compound  space group  case  functional  result  observed
TiMnIrAl  #119  -  r2SCAN  formation energy per atom -0.74 eV/atom  -
SrAcAlTiO6  P42/mmc  (210) surface  r2SCAN  E_surf 1.56 J/m2  -
Ga7P7H3Cl3  #12  -  HSE06  theoretical smallest valence-to-conduction band separation at the same k-point 2.67 eV; theoretical Eg (with SOC) 2.50 eV  -
Ag15CuP16N32  #82  -  r2SCANh  theoretical band-gap energy 2.72 eV  -
Nb2In5  #127  -  r2SCAN  V/N 21.7 Å³/atom  -
ThPtIn  #189  -  r2SCAN  formation energy per atom -1.08 eV/atom  -
VO2  #61  -  HSE06  theoretical band-gap energy 1.72 eV  VO2 (monoclinic M1, P21/c): optical gap 0.6 eV
KCa2Ta3O10  #2  -  r2SCAN  shear elastic modulus 52 GPa; Young's modulus E 130 GPa  -
rhombohedral BiFeO3  -  transition: Néel  r2SCAN+U fit to orders, Monte Carlo  Néel temperature from energy mapping 544 K  Néel temperature 643 K (bulk form)
NaLi2Cu3Zn2Al6S14  #21  -  HSE06  net spin moment 0.00 Bohr magnetons per atom  -
Lu16O23  #1  -  r2SCAN  bulk modulus 155 GPa  -
ordered In1.5Ga0.5O3  #59  -  HSE06  theoretical band-gap energy 2.71 eV  -